DFT-HSE06 predicts that zirconium diselenide (space group C2/m, monoclinic) has a computed bandgap energy of 1.17 eV. As measured, ZrSe2 (1T, P-3m1) has a band gap of 1.1 eV.
DFT-HSE06 predicts that Be2Sn2PAs3 (space group C2, monoclinic) (-1.5% (001) biaxial strain) has a computed bandgap energy of 1.24 eV.
DFT-HSE06 predicts that CaPtGeH (space group P4/nmm, tetragonal) has a computed bandgap energy of 0.00 eV.
DFT (LDA) predicts that beta-silicon nitride has a computed bandgap energy of 4.15 eV. Experimentally, Si3N4 (amorphous) has a band gap of 5.0 eV (298 K).
DFT-HSE06 predicts that Mg2PbSnSe4 (magnesium lead tin selenide) (space group P2/m, monoclinic) has a computed bandgap energy of 0.95 eV.
DFT-HSE06 predicts that ZrNb2Te6 (zirconium niobium telluride) (space group P-31m, trigonal) (lattice fixed to that of ZrTi2Te6) has a computed bandgap energy of 0.00 eV.
DFT-HSE06 gives Ag2GaAl2 (space group P-3m1) a computed bandgap energy of 0.00 eV.
DFT-HSE06 gives BaAuCuZn intermetallic (space group R3m, rhombohedral) a computed bandgap energy of 0.00 eV.